First-principles data

* UPaSbN2 (space group I4mm, tetragonal): r²SCAN average Bader volume of Pa 18.7 Å3, average Bader volume of U 19.2 Å3, average Bader volume of Sb 34.4 Å3, average Bader volume of N 12.0 Å3
* GaVNb6 (space group Pm-3, cubic): r²SCAN local magnetic moment on V 1.20 μB
* ScHfSnC (space group P-3m1): r²SCAN volume per atom 17.8 A^3/atom
* Ni9HfGe2 (space group P4/mmm, tetragonal): r²SCAN Hf-site V_zz 5.08 ×10²¹ V/m², EFG asymmetry parameter η at the Hf site 0.00, magnitude of the Hf quadrupole coupling constant 414 MHz, highest-frequency Hf NQR line 88.7 MHz, Ge-site V_zz 0.22 ×10²¹ V/m², EFG asymmetry parameter η at the Ge site 0.00
* Y5CSe4 (space group I4/mmm, tetragonal): r²SCAN average Bader volume of Y 15.8 Å3, average Bader volume of C 24.1 Å3, average Bader volume of Se 30.9 Å3
* Am3N2 (space group P-3m1, trigonal): HSE06 calculated E_gap 0.00 eV
* ZnGd3O (space group Pm-3m, cubic): r²SCAN R(450 nm) 44 %, R(550 nm) 50 %, R(633 nm) 52 %, R(650 nm) 52 %
* Au5Pd2La5 (space group C2/m, monoclinic): r²SCAN unscreened free-electron (Drude) plasma energy 3.05 eV, smallest eigenvalue of the unscreened plasma frequency tensor 2.34 eV, energy of the lowest plasmon mode 11.57 eV, plasmonic quality factor −ε_1/ε_2 at 633 nm 0.55, solar-weighted absorptance of an optically thick sample 41 %, visible light transmittance of a 10 nm film 43 %
* BaAgAu4 (space group F-43m): r²SCAN Ba-site V_zz 0.00 ×10²¹ V/m², Ag-site V_zz 0.00 ×10²¹ V/m²
* Cr4MgCu2S8 (space group R-3m, rhombohedral): r²SCAN shifted to the HSE06 gap n_∞ 3.00, high-frequency dielectric constant 9.00, RI at 589 nm 3.58, Δn(λ → ∞) 0.008, 589 nm birefringence 0.119, lowest photon energy with direct absorption coefficient α_dir ≥ 1 μm⁻¹ 1.66 eV
* RhFr3H6 (space group Fm-3m, cubic): r²SCAN mean Bader effective charge Q_B of Fr 0.79 e, mean Bader effective charge Q_B of Rh 0.18 e, mean Bader effective charge Q_B of H -0.43 e
* Gd2ZnS2O14Te2 (space group P-1, triclinic): r²SCAN Gd-site V_zz -4.91 ×10²¹ V/m², EFG asymmetry parameter η at the Gd site 0.73, magnitude of the Gd quadrupole coupling constant 151 MHz, highest-frequency Gd NQR line 81.8 MHz, Zn-site V_zz -4.81 ×10²¹ V/m², EFG asymmetry parameter η at the Zn site 0.81
* NaPu(CO3)2 (space group Pmc21): r²SCAN electron DOS mass m_de 11 m_e, effective density of states at the conduction band edge at 300 K 9e+20 cm⁻³, gap to the next-higher conduction band in the same spin channel 0.00 eV, exchange splitting between the conduction band minima of the two spin channels 0.19 eV, effective mass of holes 35 m_e, valence band DOS mass 10 m_e
* Nb2YbLiO6F (space group I-4m2, tetragonal): r²SCAN spin polarization of the current 19 %
* FeMnY2Ge2C (space group Cm, monoclinic): r²SCAN mean Bader effective charge Q_B of Y 1.73 e, mean Bader effective charge Q_B of Mn 0.44 e, mean Bader effective charge Q_B of Fe 0.14 e, mean Bader effective charge Q_B of Ge -1.18 e, mean Bader effective charge Q_B of C -1.69 e
* SrCaPt10 (space group Pmmm): r²SCAN K_0 180 GPa